{"compound": "Tl2SeSO4F2", "space_group": "Pm", "method": "HSE", "TlSeO2F–TlSO2F mixing energy (P21/m endmembers as reference) [meV atom⁻¹]": 0.029}